{"formula": "monoclinic ordered Ga₀.₅Al₀.₂₅In₀.₂₅As₀.₇₅Sb₀.₂₅", "sg": "Cm", "xc": "PBEsol", "shear modulus (Hill average) [GPa]": 34.09, "Young's modulus (Hill average) [GPa]": 86.25, "highest zone-centre vibration of the computed cell [cm⁻¹]": 351.6, "energy of mixing from Ga2Al2As3Sb and Ga2In2As3Sb in the Fmm2 structure [meV/atom]": -0.808, "Poisson's ratio (Hill average)": 0.265, "Vickers hardness (empirical estimate) [GPa]": 5.147}
{"formula": "monoclinic HLiSe", "sg": "Cc", "case": "uniaxial ε_[001] = +1.6%, ε⊥ = 0", "xc": "HSE06", "remark": "without LO-TO splitting", "top optical phonon [cm⁻¹]": 2388}
{"formula": "1T-Se₂Ta", "case": "-1% strain applied along the [11̄00] axis", "xc": "r2SCAN+D3(BJ)", "remark": "without LO-TO splitting", "top optical phonon [cm⁻¹]": 271}
{"formula": "orthorhombic CaRhZn", "sg": "Imma", "xc": "PET-OMAD-S (machine-learned potential)", "shear modulus (Hill average) [GPa]": 35.71, "Young's modulus (Hill average) [GPa]": 94.99, "Poisson's ratio (Hill average)": 0.330, "longitudinal speed of sound in a polycrystal [km/s]": 4.621, "transverse speed of sound in a polycrystal [km/s]": 2.329, "elastic Debye temperature [K]": 299.4}
{"formula": "monoclinic Ag₂O₄SiZn", "sg": "Pc", "case": "biaxial ε∥ = -3%, (001) plane", "xc": "r2SCAN", "energy relative to the unstrained cell [meV/atom]": 7.425, "mean in-plane stress, positive in tension [GPa]": -2.896}
{"formula": "rhombohedral ordered GaAs₀.₈Sb₀.₂", "sg": "R3m", "case": "3 GPa", "xc": "PBEsol", "remark": "without LO-TO splitting", "top optical phonon [cm⁻¹]": 277}
{"formula": "tetragonal Co₂GaTa", "sg": "I4/mmm", "xc": "HSE06", "net moment [μB per atom]": 0.5}
{"formula": "tetragonal As₂LaO₈Sb", "sg": "I4̄", "xc": "PBEsol", "remark": "doubtful: the cell and its end members may not have kept one structure", "energy of mixing from LaAsO4 and SbAsO4 in the I41/a structure [meV/atom]": 8.188}
{"formula": "tetragonal BLiMgN₂", "sg": "I4̄m2", "xc": "BLYP", "volume [Å³ per atom]": 13}
{"formula": "tetragonal PbSe₂", "sg": "I4/mcm", "case": "+1.5% strain applied along the [100] axis", "xc": "sX-LDA", "computed band gap [eV]": 0.0}
{"formula": "NbCo3Al2", "sg": "P4/mmm", "xc": "optB88-vdW", "volume [Å³ per atom]": 12}
{"formula": "YAgCuIn", "sg": "F-43m", "xc": "PET-MAD-S 1.6 (machine-learned potential)", "shear modulus (Hill average) [GPa]": 25.02, "Young's modulus (Hill average) [GPa]": 67.71, "elastic constant C11 [GPa]": 96.00, "elastic constant C12 [GPa]": 67.11, "elastic constant C44 [GPa]": 36.15, "Poisson's ratio (Hill average)": 0.353}
{"formula": "tetragonal SSiY₂", "sg": "P4/mmm", "xc": "RPA@r2SCAN", "energy of formation [eV per atom]": -1.6}
{"formula": "orthorhombic ordered Mg₀.₅Cd₀.₅Cu₂O₃", "sg": "Pmm2", "xc": "SevenNet-l3i5 (machine-learned potential)", "remark": "without LO-TO splitting", "top optical phonon [cm⁻¹]": 529}
{"formula": "Sr3ZnMg3Si2", "sg": "P-62m", "case": "on the lattice of Sr3ZnAl3Si2", "xc": "PBEsol", "density of states within about 0.2 eV of the Fermi level [states/eV per atom]": 0.716}
{"formula": "SrMg2InSn", "sg": "I4mm", "case": "+1.8% shear strain between [110] and [001]", "xc": "optB88-vdW", "density of states within about 0.2 eV of the Fermi level [states/eV per atom]": 0.264, "energy relative to the unstrained cell [meV/atom]": 0.808, "shear stress [GPa]": 0.502}
{"formula": "tetragonal PdV₂", "sg": "P4/nmm", "case": "2 GPa", "xc": "HSE06", "remark": "without LO-TO splitting", "top optical phonon [cm⁻¹]": 358}
{"formula": "rhombohedral ordered In₀.₂Al₀.₈P₀.₈Sb₀.₂", "sg": "R3m", "case": "uniaxial ε_[112̄0] = +3%, ε⊥ = 0", "xc": "M08-HX", "computed smallest direct gap [eV]": 3.524}
{"formula": "cubic ordered La₃Al₀.₅In₀.₅C", "sg": "Fm3̄m", "xc": "TPSS", "density of states within about 0.4 eV of the Fermi level [states/eV per atom]": 0.787}
{"formula": "rhombohedral ordered In₀.₈Al₀.₂N", "sg": "R3m", "xc": "PBEsol", "lowest optical phonon at the zone centre (negative if imaginary) [cm⁻¹]": 53.86}
{"formula": "orthorhombic BaInMgPt₂", "sg": "F222", "xc": "PBEsol", "density of states within about 0.4 eV of the Fermi level [states/eV per atom]": 0.479}
{"formula": "Zr3TeS3Se2", "sg": "Cm", "xc": "r2SCAN+rVV10", "mean distance from S to its 3 nearest neighbours [Å]": 2.571, "mean distance from Te to its 3 nearest neighbours [Å]": 2.899}
{"formula": "monoclinic At₈BeZn₃", "sg": "C2", "xc": "r2SCAN+D3(BJ)", "energy of formation [eV per atom]": -0.7}
{"formula": "zinc-blende BeO", "case": "biaxial ε∥ = +3%, (001) plane", "xc": "PBEsol", "long-wavelength refractive index (mean over directions)": 1.775, "birefringence (extraordinary less ordinary index)": -0.008, "experimental value": "unstrained BeO (P63mc): size of the birefringence = 0.014 (single crystal); unstrained BeO (hexagonal, P63mc): refractive index = 1.72 (at 589 nm)"}